Computed values

1. K3NaNp2S6 in C2/m: r2SCAN+rVV10 shifted to the HSE06 gap refractive index at long wavelengths 2.14, electronic permittivity 4.60, refractive index at 589 nm 2.27, birefringence at long wavelengths 0.159, birefringence at 589 nm 0.258, onset of direct absorption at 1 per μm 2.61 eV
2. CrTl4I6 in Cccm, orthorhombic: r2SCAN+U+rVV10 shifted to the HSE06 gap refractive index at long wavelengths 2.34, electronic permittivity 5.47, refractive index at 589 nm 2.46, birefringence at long wavelengths 0.042, birefringence at 589 nm 0.054, onset of direct absorption at 1 per μm 3.28 eV
3. GeI2 in P63mc, hexagonal: r2SCAN+rVV10 shifted to the HSE06 gap refractive index at long wavelengths 2.78, electronic permittivity 7.75, refractive index at 589 nm 3.10, birefringence at long wavelengths 0.134, birefringence at 589 nm 0.223, onset of direct absorption at 1 per μm 2.82 eV
4. MoFr2F6 in I4/mmm, tetragonal: r2SCAN+U shifted to the HSE06 gap refractive index at long wavelengths 1.56, electronic permittivity 2.44, refractive index at 589 nm 1.58, birefringence at long wavelengths 0.024, birefringence at 589 nm 0.027, onset of direct absorption at 1 per μm 5.93 eV